PET-OMat-S (machine-learned potential) run on tetragonal MgPb4S3Se2 (space group I4mm) finished: formation energy per atom = -0.66 eV atom⁻¹
r2SCAN+D3(BJ)-ATM run on triclinic AlInCu2OSe3 (space group P1) finished: formation energy per atom = -0.81 eV atom⁻¹
PBEsol run on tetragonal Mn3Si (trimanganese silicide) (space group P4/mmm) finished: formation energy per atom = -0.31 eV atom⁻¹; vs experiment: Mn3Si (Fm-3m): formation enthalpy -0.278 eV/atom (298 K)
LDA run on rhombohedral Cu3Zr2Si (space group R-3m) (remark: doubtful: it includes the strain energy of another functional's geometry) finished: formation energy per atom = -0.35 eV atom⁻¹
HSE06 run on monoclinic CdNa2GeTe2Se2 (space group C2) finished: formation energy per atom = -0.66 eV atom⁻¹
LDA run on tetragonal IrTaNb2 (space group P4_2/mmc) finished: formation energy per atom = -0.42 eV atom⁻¹
MS2 run on tetragonal AgPt3Ru2 (space group P4/mmm) (remark: doubtful: it includes the strain energy of another functional's geometry) finished: formation energy per atom = 0.04 eV atom⁻¹
SevenNet-0 (machine-learned potential) run on tetragonal K4OBrI (space group I4mm) finished: formation energy per atom = -1.48 eV atom⁻¹
HSE06 run on monoclinic Al3Ag (space group P2_1/m) (remark: doubtful: it includes the strain energy of another functional's geometry) finished: formation energy per atom = 0.00 eV atom⁻¹
r2SCAN run on SnMgSe2 (space group P63mc) (remark: doubtful: it includes the strain energy of another functional's geometry) finished: formation energy per atom = -0.85 eV atom⁻¹
r2SCAN+SOC run on tetragonal GaZnIr2 (space group P4/mmm) finished: formation energy per atom = -0.36 eV atom⁻¹
LDA run on monoclinic Al5P2As3 (space group C2) (remark: doubtful: it includes the strain energy of another functional's geometry) finished: formation energy per atom = -0.52 eV atom⁻¹
PBEsol run on hexagonal BaLiP (space group P6_3/mmc) finished: formation energy per atom = -0.95 eV atom⁻¹
PET-MAD-S 1.6 (machine-learned potential) run on orthorhombic SnPb2S3 (space group Pmmn) finished: formation energy per atom = -0.62 eV atom⁻¹
PBEsol run on orthorhombic ZnCd2Mg2Te5 (space group Imm2) finished: formation energy per atom = -0.55 eV atom⁻¹
HSE06 run on monoclinic Zr2SnSe3Te3 (space group Cm) (remark: doubtful: it includes the strain energy of another functional's geometry) finished: formation energy per atom = -0.90 eV atom⁻¹